{"compound": "HfI2Cl2", "space_group": "P2/c", "method": "r2SCAN+rVV10", "nearest-neighbour bond length d(Hf–Cl) [Å]": 2.47, "nearest-neighbour bond length d(Hf–I) [Å]": 2.69}
{"compound": "Y3CoAl3Si2", "space_group": "P-62m", "method": "r2SCAN meta-GGA", "nearest-neighbour bond length d(Co–Al) [Å]": 2.61, "nearest-neighbour bond length d(Al–Si) [Å]": 2.71, "nearest-neighbour bond length d(Y–Co) [Å]": 2.77}
{"compound": "B2CeFe3", "space_group": "Cmmm", "method": "r2SCAN meta-GGA", "nearest-neighbour bond length d(Fe–B) [Å]": 2.10, "nearest-neighbour bond length d(Ce–Fe) [Å]": 2.90}
{"compound": "Cu2EuGe2", "space_group": "I4/mmm", "method": "r2SCAN meta-GGA", "nearest-neighbour bond length d(Cu–Ge) [Å]": 2.45, "nearest-neighbour bond length d(Eu–Ge) [Å]": 3.21}
{"compound": "CCuIrY2", "space_group": "P4/mmm", "method": "r2SCAN meta-GGA", "nearest-neighbour bond length d(Ir–C) [Å]": 1.91, "nearest-neighbour bond length d(Y–C) [Å]": 2.48, "nearest-neighbour bond length d(Y–Cu) [Å]": 3.13}
{"compound": "Pd7Ru", "space_group": "Fm-3m", "method": "r2SCAN meta-GGA", "dNN(Pd–Pd) [Å]": 2.76, "nearest-neighbour bond length d(Ru–Pd) [Å]": 2.76}
{"compound": "EuYNi2Ge4", "space_group": "Amm2", "method": "r2SCAN meta-GGA", "nearest-neighbour bond length d(Ni–Ge) [Å]": 2.28, "nearest-neighbour bond length d(Y–Ge) [Å]": 3.11, "nearest-neighbour bond length d(Eu–Ge) [Å]": 3.14}
{"compound": "HfRuTi", "space_group": "Imma", "method": "r2SCAN meta-GGA", "nearest-neighbour bond length d(Ti–Ru) [Å]": 2.59, "nearest-neighbour bond length d(Hf–Ru) [Å]": 2.89}
{"compound": "ordered Sr1.5Ca1.5Zn2", "space_group": "Amm2", "method": "r2SCAN meta-GGA", "dNN(Zn–Zn) [Å]": 2.57, "nearest-neighbour bond length d(Ca–Zn) [Å]": 3.22, "nearest-neighbour bond length d(Sr–Zn) [Å]": 3.38}
{"compound": "löllingite (iron diarsenide)", "method": "r2SCAN meta-GGA", "nearest-neighbour bond length d(Fe–As) [Å]": 2.36}
{"compound": "Nb3Ti6Zn", "space_group": "P21/m", "method": "r2SCAN meta-GGA", "nearest-neighbour bond length d(Ti–Zn) [Å]": 2.70, "nearest-neighbour bond length d(Ti–Nb) [Å]": 2.71, "dNN(Ti–Ti) [Å]": 2.80}
{"compound": "ordered Hf0.5Zr0.5Fe", "space_group": "P4/mmm", "method": "r2SCAN meta-GGA", "nearest-neighbour bond length d(Hf–Fe) [Å]": 2.74, "nearest-neighbour bond length d(Zr–Fe) [Å]": 2.74}
{"compound": "GaPt2Si", "space_group": "P21/m", "method": "r2SCAN meta-GGA", "nearest-neighbour bond length d(Pt–Si) [Å]": 2.41, "nearest-neighbour bond length d(Pt–Ga) [Å]": 2.54}
{"compound": "RbAg2NbBr8", "space_group": "P-1", "method": "r2SCAN+rVV10", "nearest-neighbour bond length d(Nb–Br) [Å]": 2.51, "nearest-neighbour bond length d(Ag–Br) [Å]": 2.62, "nearest-neighbour bond length d(Rb–Br) [Å]": 3.42}
{"compound": "Tl3ThSb3Se8", "space_group": "R-3m", "method": "r2SCAN+rVV10", "nearest-neighbour bond length d(Sb–Se) [Å]": 2.88, "nearest-neighbour bond length d(Th–Se) [Å]": 2.92, "nearest-neighbour bond length d(Tl–Se) [Å]": 3.23}
{"compound": "Cs2KVI6", "space_group": "C2/m", "method": "r2SCAN+U+rVV10", "nearest-neighbour bond length d(V–I) [Å]": 2.78, "nearest-neighbour bond length d(K–I) [Å]": 3.30, "nearest-neighbour bond length d(Cs–I) [Å]": 3.86}